We ran DFT-HSE06 on triclinic palladium germanide Pd4Ge (P-1) and found that its calculated E_gap is 0.00 eV.
When GeIn4STe6 (P-3m1) is calculated with optB88-vdW, the calculated E_gap is 0.00 eV.
When Li2HfF6 (P-31m) is calculated with HISS+SOC, the calculated E_gap is 11.07 eV.
We ran DFT-HSE06 on rhombohedral barium strontium copper arsenide Ba2SrCu3As3 (R32) (-0.5% uniaxial deformation along [11-20]) (remark: doubtful) and found that its calculated E_gap is 0.33 eV.
We ran BEEF-vdW on cubic niobium tungsten silicide Nb6WSi (Pm-3) and found that its calculated E_gap is 0.00 eV.
When tetragonal dysprosium tin oxide DySnO (P4/nmm) is calculated with DFT-r2SCAN (remark: not the ground state), the calculated E_gap is 0.00 eV.
We ran rVV10 on monoclinic C14H8Se2 (P2_1/c) (using the C14H8S2 cell parameters) and found that its calculated E_gap is 2.13 eV.
When orthorhombic titanium vanadium chromium nitride TiVCr2N4 (Pmmm) (2 GPa) is calculated with DFT-PBEsol (remark: doubtful), the calculated E_gap is 0.00 eV.
When trigonal SnPt2SSe5 (P3m1) (biaxially strained by +1% in the (0001) plane) is calculated with DFT (LDA), the calculated E_gap is 0.00 eV.
When tetragonal lanthanum scandium zinc nitride LaSc2ZnN (P4/mmm) is calculated with DFT-HSE06, the calculated E_gap is 0.00 eV.
We ran PBE0@PBE on rhombohedral lanthanum tin tantalum oxide LaSn2TaO6 (R-3) and found that its calculated E_gap is 4.46 eV.
We ran HSE03 on Cs2AuH5 (I4mm) (-2% biaxial strain in the (001) plane) and found that its calculated E_gap is 2.07 eV.
We ran rVV10 on tetragonal gold gallium fluoride AuGaF5 (P4/n) (remark: doubtful: a missing or small moment may come from starting with too little spin, or none) and found that its calculated E_gap is 0.00 eV.
When tetragonal Pt4Ni5 intermetallic (I4/mmm) is calculated with DFT-r2SCAN, the calculated E_gap is 0.00 eV.
We ran DFT-HSE06 on rhombohedral sodium silver arsenide Na3Ag3As2 (R-3m) and found that its calculated E_gap is 0.85 eV.
We ran WC on trigonal GaAl3N2P2 (P3m1) (biaxially strained by +1.5% in the (11-20) plane) and found that its calculated E_gap is 0.00 eV.